Calculated properties

When *HCOOH → *CHOH + *O on Mo(321) predosed with fluorine to 10.8 atoms nm⁻² (surface cell area 1.11 nm²) is calculated with optB88-vdW//rev-vdW-DF2 (remark: the same calculation in rev-vdW-DF2 missed its lab check on clean surfaces' barriers), the forward activation barrier from the adsorbed reactant is 0.34 eV, the E_TS − E(separately adsorbed products) is 0.86 eV and the coverage-induced shift of the transition-state energy from its clean-surface value, both relative to the gas phase is 0.98 eV.
We ran RPBE//rev-vdW-DF2 on CH3CHCHC* dissociation to CH2CHCHC* + H* at the (100) surface of rhodium and found that its forward activation barrier from the adsorbed reactant is 0.84 eV.
When the α-hydrogen elimination Ru(C2H5)Cp(CO)2* → Ru(CH3CH)Cp(CO)2* + H* over Ru(10-15) precovered with 8.9 CO per nm² (surface cell area 1.69 nm²) is calculated with r2SCAN+rVV10//rev-vdW-DF2 (remark: the same calculation in rev-vdW-DF2 missed its lab check on clean surfaces' barriers; the top lies below the separated reactants or products), the forward activation barrier from the adsorbed reactant is -0.01 eV.
We ran RPBE//rev-vdW-DF2 on the reaction CH3CO* → CH3C* + O* on Ir(100) and found that its forward activation barrier from the adsorbed reactant is 0.56 eV.